When VSnSe$_4$ (space group P3m1) is calculated with PBE+D3(BJ), the total magnetic moment per atom is 0.18 μ_B/atom. We ran GGA-PBEsol on ZnSO4 (space group Pnma) (+1.6% uniaxial strain along [010]) and found that its longest S–neighbour distance in the first coordination sphere is 1.515 angstrom and its mean lateral strain ε$_{lat}$ is -0.310 %. We ran SevenNet-l3i5 (machine-learned potential) on CoPd$_3$Ni$_2$Si$_3$ (space group I$\bar{4}$m2) and found that its lowest optical phonon frequency at Γ (imaginary shown as negative) is -46.34 1/cm. We ran MACE-MPA-0 (machine-learned potential) on Ta$_2$AlN$_3$ (space group P$\bar{6}$) and found that its volume is 10.8 Å³/atom. When tungsten(VI) chloride (space group Im$\bar{3}$m) is calculated with GW (G0W0@PBE), the computed direct gap E$_g$,dir is 4.063 eV. When rutile SnO2 (space group P42/mnm) is calculated with LDA, the average electron effective mass is 0.19 mₑ. Measurements on it find an electron mass of 0.3 m_e (density-of-states). We ran LDA on LaScO3 (space group R-3c) and found that its heat of formation is -3.92 eV/atom. We ran GGA-PBEsol on Pt$_3$Ni$_3$Sn$_2$ (space group P$\bar{4}$m2) (-2.4% uniaxial deformation along [110]) and found that its mean lateral strain ε$_{lat}$ is 0.755 %. When LaSi$_2$NbO$_8$ (space group I$\bar{4}$m2) (biaxial ε$_∥$ = +2.25%, (001) plane) is calculated with PBE0@PBE, the computed bandgap energy is 4.93 eV. We ran PBE+U on LiV$_3$O$_2$F$_6$ (space group P2$_1$/c) and found that its volume is 11.4 Å³/atom. When NbWO$_4$ (space group Cmmm) is calculated with LAK, the density of states N(E) averaged over approximately E$_F$ ± 0.2 eV is 0.455 states/eV per atom. When Y$_3$Cu$_2$ (space group P6$_3$/m) is calculated with GGA-PBEsol, the cell parameter a is 7.494 angstrom, the c is 4.748 angstrom, the D$_{calc}$ is 5.664 g/cc, the average nearest-neighbor distance ⟨d$_{NN}$⟩ is 2.761 angstrom, the shortest Y–X distance (X in the first shell) is 2.858 angstrom and the longest Y–neighbour distance in the first coordination sphere is 3.591 angstrom. When HfZrGe$_2$O$_8$ (space group I$\bar{4}$) is calculated with GGA-PBE (remark: doubtful), the reciprocal of the direction-averaged inverse hole effective mass is 1.415 mₑ. We ran GFN1-xTB (tight binding) on palladium (biaxial ε$_∥$ = -2%, (110) plane) and found that its E$_{strain}$ is 2.320 meV per atom and its mean in-plane stress (negative in compression) is -1.623 GPa. When Li$_2$MnCl$_4$ (space group Fmmm) (biaxial ε$_∥$ = +1.5%, (001) plane) is calculated with GGA-PBEsol (remark: doubtful), the average electron effective mass is 8.06 mₑ. We ran r²SCAN on Zr$_2$TaNbSi$_4$ (space group P2/m) (biaxial ε$_∥$ = -2%, (100) plane) and found that its longest Si–neighbour distance in the first coordination sphere is 2.670 angstrom and its perpendicular strain ε$_⊥$ along the (100) normal is 2.473 %. When Fe9Pt2Pd (space group P4/mmm) is calculated with LDA, the density of states N(E) averaged over approximately E$_F$ ± 0.4 eV is 1.301 states/eV per atom, the spin polarization ratio near the Fermi energy is -33.32 % and the largest local spin magnetic moment μ$_{spin}$ is 2.657 μ_B. When rock-salt lithium chloride is calculated with LDA, the reciprocal of the direction-averaged inverse hole effective mass is 1.260 mₑ. We ran GGA-PBE on ZrVS$_4$ (space group Pc) (moments aligned ferromagnetically) and found that its total magnetic moment per atom is 0.17 μ_B/atom. When Ti$_5$Al$_2$C$_3$ MAX phase is calculated with r²SCAN, the density of states N(E) averaged over approximately E$_F$ ± 0.2 eV is 0.278 states/eV per atom. When GeSi$_7$ (space group Pm) (-1.2% uniaxial deformation along [001]) is calculated with GFN1-xTB (tight binding), the volume is 22.2 Å³/atom. When rock-salt HfN (space group Fm-3m) is calculated with PET-OMAD-S (machine-learned potential), the shear modulus (VRH average) is 160.5 GPa, the Hill Young's modulus E$_H$ is 400.3 GPa, the C11 is 583.1 GPa, the C12 is 104.1 GPa, the C44 is 122.2 GPa and the VRH Poisson's ratio is 0.247. As measured, HfN (Fm-3m) has a shear modulus of 202 GPa (cubic), a Young's modulus of 420 GPa (ceramic, 298 K, 5% porosity), a C11 of 679 GPa (rock salt), a C12 of 119 GPa (rock salt), a C44 of 150 GPa (rock salt) and a Poisson's ratio of 0.25 (cubic). We ran PBEsol+D3 on GaAl$_3$N$_4$ (space group P$\bar{4}$m2) (P = 10 GPa) and found that its volume is 10.3 Å³/atom. We ran GGA-PBEsol on Nb$_2$Si$_3$C$_3$Sn$_2$ (space group R3m) and found that its computed bandgap energy is 0.00 eV.